Simulation summary

Q: What does HISS give for H_i near the amorphous SiO₂/amorphous InGaZnO₄ interface, model 2 (5.1 Å from interface 2 in a-InGaZnO₄, bonded to 1 O for q = +1 and to 1 Ga for q = -1) (remark: one site in one model; shallow levels aren't counted)?
A: The Fermi-level-independent charge state in the band gap of amorphous InGaZnO₄ is 1 e.